Within HSE06 on r2SCAN geometries, an O atom (bonded to 3 Ga at 1.82 to 1.90 Å) in a-Ga-Zn-O (cation ratio Ga:Zn = 5:1) (undefected host, quenched structure no. 6) (remark: such values missed their lab check; a learned potential made the glass) is found to have a ¹⁷O quadrupolar coupling constant C_Q of 5.31 MHz.
Within r2SCAN, an O atom (bonded to 2 Ga and 1 Zn at 1.82 to 1.97 Å) in amorphous Ga-Zn oxide (Ga:Zn = 2:1) (defect-free, quenched sample 4) (remark: such values missed their lab check; a learned potential made the glass) is found to have a ¹⁷O quadrupolar coupling constant C_Q of 6.06 MHz and a quadrupole asymmetry parameter η of 0.29.
Within r2SCAN, an O atom (bonded to 2 In and 1 Ga; 2.40 Å from the defect) at an O vacancy with one H 2.9 Å away (charge -1; as H on metal; the missing O was bonded to 2 In, 1 Ga and 1 Zn; the metals nearest to the vacant site are Ga at 1.4 Å, In at 2.0 Å, In at 2.2 Å, Zn at 2.4 Å and Ga at 3.2 Å) in amorphous oxide with a metal composition of In:Ga:Zn = 3:1:1 (remark: such values missed their lab check; a learned potential made the glass; the structure isn't a minimum in HSE06; it may ionize in a larger cell; metals trap two of the electrons, and in HSE06 such forms are almost never as stable as charge +1) is found to have a ¹⁷O quadrupolar coupling constant C_Q of 5.55 MHz and a quadrupole asymmetry parameter η of 0.37.
An O atom (bonded to 1 In and 2 Ga; 2.68 Å from the defect) at interstitial H (charge +1; as a hydroxyl; nearest metals Ga at 2.4 Å, Ga at 2.5 Å, In at 2.5 Å, Ga at 2.6 Å and In at 2.8 Å) in a-In-Ga-O (cation ratio In:Ga = 1:2) was studied in HSE06 on r2SCAN geometries (remark: such values missed their lab check; a learned potential made the glass), where its ¹⁷O quadrupolar coupling constant C_Q equals 5.78 MHz.
Within HSE06 on r2SCAN geometries, an O atom (bonded to 3 In and 1 Zn at 1.92 to 2.47 Å) in a-In-Zn-O (cation ratio In:Zn = 2:1) (undefected host, quenched structure no. 5) (remark: such values missed their lab check; a learned potential made the glass) is found to have a ¹⁷O quadrupolar coupling constant C_Q of 1.21 MHz.
An O atom (bonded to 4 In; 2.62 Å from the defect) at interstitial H (charge -1; as H on metal; nearest metals In at 1.9 Å, In at 1.9 Å, In at 3.1 Å, In at 3.3 Å and Zn at 3.4 Å) in a-In-Zn-O (cation ratio In:Zn = 5:1) was studied in LAK on r2SCAN geometries (remark: such values missed their lab check; a learned potential made the glass; usually not the lowest form at this charge), where its ¹⁷O quadrupolar coupling constant C_Q equals -1.85 MHz.
Within HSE06 on r2SCAN geometries, an O atom (bonded to 1 In, 1 Ga and 2 Zn; 3.44 Å from the defect) at an O vacancy holding one H (charge -1; as H on metal; the missing O was bonded to 1 Ga and 2 Zn; nearest metals Zn at 1.2 Å, Zn at 1.8 Å, Ga at 1.9 Å, Zn at 3.3 Å and Ga at 3.8 Å) in amorphous InGaZnO4 of low density (5.53 g/cm³) (remark: such values missed their lab check; a learned potential made the glass; it may ionize in a larger cell; metals trap two of the electrons, and in HSE06 such forms are almost never as stable as charge +1) is found to have a ¹⁷O quadrupolar coupling constant C_Q of 2.21 MHz.
Within HSE06 on r2SCAN geometries, an O atom (bonded to 1 In and 2 Ga; 3.44 Å from the defect) at an O vacancy (charge +2; the missing O was bonded to 2 Ga and 1 Zn; nearest metals Ga at 2.0 Å, Ga at 2.3 Å, Ga at 2.6 Å, Zn at 2.7 Å and In at 3.4 Å) in amorphous oxide with a metal composition of In:Ga:Zn = 1:4:1 (remark: such values missed their lab check; a learned potential made the glass; includes a lasting rearrangement of the glass) is found to have a ¹⁷O quadrupolar coupling constant C_Q of 5.38 MHz.
An O atom (bonded to 2 Ga and 2 Zn; 3.80 Å from the defect) at interstitial H (charge +1; as a hydroxyl; nearest metals Zn at 2.3 Å, Ga at 2.5 Å, Ga at 2.6 Å, Zn at 2.7 Å and Ga at 3.1 Å) in amorphous In-Ga-Zn oxide (In:Ga:Zn = 1:3:6) was studied in HSE06 on r2SCAN geometries (remark: such values missed their lab check; a learned potential made the glass), where its ¹⁷O quadrupolar coupling constant C_Q equals -2.35 MHz.
Within LAK on r2SCAN geometries, an O atom (bonded to 3 In; 3.24 Å from the defect) at an O vacancy holding two H (charge 0; as two H on metals; the missing O was bonded to 1 In and 2 Ga; nearest metals Ga at 2.0 Å, Ga at 2.1 Å, In at 2.4 Å, In at 2.9 Å and Ga at 3.6 Å) in amorphous In-Ga oxide (In:Ga = 2:1) (remark: such values missed their lab check; a learned potential made the glass) is found to have a ¹⁷O quadrupolar coupling constant C_Q of 3.72 MHz.
An O atom (bonded to 3 In and 1 Ga at 1.98 to 2.29 Å) in amorphous oxide with a metal composition of In:Ga:Zn = 3:2:1 (undefected host, quenched structure no. 3) was studied in HSE06 on r2SCAN geometries (remark: such values missed their lab check; a learned potential made the glass), where its ¹⁷O quadrupolar coupling constant C_Q equals 3.30 MHz.
An O atom (bonded to 2 In and 2 Zn at 2.02 to 2.24 Å) in a-In-Zn-O (cation ratio In:Zn = 1:3) (undefected host, quenched structure no. 6) was studied in r2SCAN (remark: such values missed their lab check; a learned potential made the glass), where its ¹⁷O quadrupolar coupling constant C_Q equals 1.96 MHz and its quadrupole asymmetry parameter η equals 0.72.